{"compound": "orthorhombic Sr2CuNi3Sb4", "space_group": "C222", "system": "cobalt atom occupying a nickel lattice site (CoNi) (5-fold site), 1 out of 9", "method": "DFT (r2SCAN)", "N(E) within ~0.4 eV of E_F [states/eV per atom]": 0.504}
{"compound": "monoclinic Hf8Zr2C7N", "space_group": "Pm", "system": "intermediate pair", "method": "DFT (PBEsol)", "N(E) within ~0.4 eV of E_F [states/eV per atom]": 0.299}
{"compound": "Cr3Si-type V3Pt", "system": "antimony atom occupying a platinum lattice site (Sb(Pt)), 1 out of 8", "method": "vdW-DF3-opt2", "N(E) within ~0.4 eV of E_F [states/eV per atom]": 1.155}
{"compound": "β-SrSi2", "space_group": "I41/amd", "system": "barium atom occupying a strontium lattice site (BaSr), 1 out of 10", "method": "DFT (PBEsol)", "N(E) within ~0.4 eV of E_F [states/eV per atom]": 0.295}
{"compound": "triclinic Cu2C3S3", "space_group": "P-1", "method": "rev-vdW-DF2", "N(E) within ~0.4 eV of E_F [states/eV per atom]": 0.227}
{"compound": "hexagonal BaPtZn", "space_group": "P63/mmc", "system": "rubidium atom occupying a barium lattice site (RbBa), 1 out of 8", "method": "DFT (PBEsol)", "remark": "doubtful", "N(E) within ~0.4 eV of E_F [states/eV per atom]": 0.343}
{"compound": "rhombohedral Mg4AuSn", "space_group": "R-3m", "method": "DFT (r2SCAN)", "N(E) within ~0.4 eV of E_F [states/eV per atom]": 0.359}
{"compound": "D019 Ti3In", "space_group": "P63/mmc", "system": "Pb substituting for In, 1 in 6", "method": "MS-B86bl", "N(E) within ~0.4 eV of E_F [states/eV per atom]": 1.144}
{"compound": "tetragonal LaScZn2", "space_group": "P4/mmm", "system": "hafnium atom occupying a lanthanum lattice site (HfLa), 1 out of 8", "method": "hybrid DFT (HSE06)", "N(E) within ~0.4 eV of E_F [states/eV per atom]": 0.712}
{"compound": "monoclinic TiV2MoSi2", "space_group": "Pm", "method": "DFT (PBEsol)", "N(E) within ~0.4 eV of E_F [states/eV per atom]": 0.728, "arithmetic mean of the Voigt and Reuss shear moduli [GPa]": 56.05, "Hill Young's modulus E_H [GPa]": 152.9, "Poisson's ratio (Voigt–Reuss–Hill average)": 0.364, "aggregate compressional wave velocity V_P [km/s]": 6.553, "transverse sound velocity v_t of the polycrystalline aggregate [km/s]": 3.026}
{"compound": "rhombohedral CoPdGe2Si2", "space_group": "R3m", "method": "DFT (r2SCAN)", "N(E) within ~0.4 eV of E_F [states/eV per atom]": 0.241}
{"compound": "zeta-Fe2N-type W2C", "system": "silicon atom occupying a carbon lattice site (SiC), 1 out of 8", "method": "HISS", "N(E) within ~0.4 eV of E_F [states/eV per atom]": 0.347}
{"compound": "hexagonal ordered W0.8Mo0.2C", "space_group": "P-6m2", "system": "titanium atom occupying a tungsten lattice site (TiW) (site 1 of 2), 1 out of 16", "method": "hybrid DFT (HSE06)", "N(E) within ~0.4 eV of E_F [states/eV per atom]": 0.183}
{"compound": "monoclinic TaW4Mo", "space_group": "P21/m", "system": "neutral tungsten-on-molybdenum antisite (WMo), supercell size: 24 atoms", "method": "DFT (r2SCAN)", "N(E) within ~0.4 eV of E_F [states/eV per atom]": 0.376}
{"compound": "Ba2Ir3O9", "space_group": "I23", "system": "P substituting for O (site 2 of 2), 1 in 18", "method": "DFT (r2SCAN)", "N(E) within ~0.4 eV of E_F [states/eV per atom]": 0.471}
{"compound": "tetragonal Rh3CuAl2", "space_group": "P4/mmm", "method": "OFR2", "N(E) within ~0.4 eV of E_F [states/eV per atom]": 0.593}
{"compound": "monoclinic Ag2Te2S", "space_group": "C2/m", "method": "DFT (r2SCAN)", "N(E) within ~0.4 eV of E_F [states/eV per atom]": 0.387}
{"compound": "Y7Au2Te2", "space_group": "Imm2", "method": "r²SCAN+SOC", "N(E) within ~0.4 eV of E_F [states/eV per atom]": 0.835}
{"compound": "orthorhombic TaRuNiCu", "space_group": "Pmmm", "system": "palladium atom occupying a copper lattice site (PdCu), 1 out of 8", "method": "DFT (r2SCAN)", "N(E) within ~0.4 eV of E_F [states/eV per atom]": 0.288}
{"compound": "trigonal HfTa2NbN4", "space_group": "P3m1", "system": "neutral tantalum vacancy (VTa) (site 2 of 2), supercell size: 32 atoms", "method": "r²SCAN+rVV10", "N(E) within ~0.4 eV of E_F [states/eV per atom]": 0.264}
{"compound": "tetragonal CaZr2Pd9", "space_group": "P4/mmm", "method": "optPBE-vdW", "N(E) within ~0.4 eV of E_F [states/eV per atom]": 0.420}
{"compound": "orthorhombic Cu2ZnGeS2Te2", "space_group": "Fmm2", "system": "neutral zinc-on-germanium antisite (ZnGe), supercell size: 32 atoms", "method": "DFT (PBEsol)", "N(E) within ~0.4 eV of E_F [states/eV per atom]": 0.268}
{"compound": "Y6SiS5", "space_group": "C2/m", "system": "Se substituting for S (site 2 of 3), 20% Se", "method": "DFT (PBEsol)", "N(E) within ~0.4 eV of E_F [states/eV per atom]": 0.368}
{"compound": "monoclinic Ni3GeS2Se2", "space_group": "C2", "method": "DFT (r2SCAN)", "N(E) within ~0.4 eV of E_F [states/eV per atom]": 0.771}